1. Nb4CrSi3 (space group I4/mcm): PBEsol+DMFT at 600 K with a fixed double counting, paramagnetic PM-state E_gap (DMFT) 0.0 eV, DMFT mass renormalization 1.33, electronic specific heat coefficient γ per formula unit from dynamical mean-field theory 17.4 mJ/(mol K²), largest instantaneous local magnetic moment along one axis from DMFT 2.19 μ_B, largest long-time local moment (z component, paramagnetic DMFT) 0.73 μ_B
2. ZrNiGa (space group P-62c), double counting: fixed, bands: r2scan, kelvin: 600: r²SCAN+DMFT at 600 K with a fixed double counting, paramagnetic PM-state E_gap (DMFT) 0.0 eV, DMFT mass renormalization 1.10, electronic specific heat coefficient γ per formula unit from dynamical mean-field theory 2.8 mJ/(mol K²), largest long-time local moment (z component, paramagnetic DMFT) 0.00 μ_B, largest instantaneous local magnetic moment along one axis from DMFT 1.03 μ_B
3. TmCoI (space group P-3m1), double counting: following, kelvin: 600: r²SCAN+DMFT at 600 K, paramagnetic (remark: 4f levels left out) PM-state E_gap (DMFT) 0.0 eV
4. Ta4MoC4 (space group I4/m): r²SCAN+DMFT at 600 K with a fixed double counting, paramagnetic PM-state E_gap (DMFT) 0.0 eV, DMFT mass renormalization 1.05, electronic specific heat coefficient γ per formula unit from dynamical mean-field theory 5.5 mJ/(mol K²), equal-time local moment from DMFT 1.725 μ_B, long-time local moment from DMFT 0.10 μ_B